Computed values

Within r2SCAN, one H substituting for O in amorphous In-W-Zn oxide (In:W:Zn = 3:1:2) (0 charge state, H–W and H–In bond lengths 1.91 and 1.97 Å, shortest H···O distance 2.50 Å) (remark: a learned potential made the glass) is found to have a Bader charge of H of -0.52 e.
interstitial H in amorphous In-Sn-Zn oxide (In:Sn:Zn = 1:1:1) (charge 0, with H bonded to Zn at 1.72 Å, In at 2.45 Å, and 2.32 Å from the nearest O) was studied in r2SCAN (remark: a learned potential made the glass), where its Bader charge of H equals -0.16 e.
Within r2SCAN, one H atom captured by the Ni monovacancy in NiSi2 (Fm-3m) (H at a site neighboring 2 Si) is found to have a Bader charge of H of -0.68 e and a Bader volume of H of 5.6 Å³.
an O vacancy with one H inside, in amorphous SnZnO (cation ratio Sn:Zn = 2:1) (0 charge state, H–Sn and H–Zn bond lengths 1.80 and 2.00 Å, shortest H···O distance 2.60 Å) was studied in r2SCAN (remark: a learned potential made the glass), where its Bader charge of H equals -0.41 e.